Simulation summary

monoclinic Sr-Pd-Bi compound Sr2Pd6Bi (C2/m) by r2SCAN → heat of formation -0.51 eV per atom
LaNiP (I41md) by r2SCAN → heat of formation -1.27 eV per atom
Sc2MnAg (P4/mmm) by r2SCAN → heat of formation -0.16 eV per atom
hexagonal Ta-Ni-Zn compound TaNi6Zn (P-6m2) by r2SCAN → heat of formation -0.20 eV per atom
C9H11ClN2O (P-1) by r2SCAN+rVV10 → heat of formation -0.24 eV per atom
orthorhombic Mg-Pd-Hg compound Mg2Pd3Hg (Cmmm) by r2SCAN → heat of formation -0.58 eV per atom
cubic CsRbBrCl (F-43m) by r2SCAN+rVV10 → heat of formation -2.15 eV per atom
trigonal copper manganese oxide CuMn2O6 (P-31m) by r2SCAN+U+rVV10 → heat of formation -1.25 eV per atom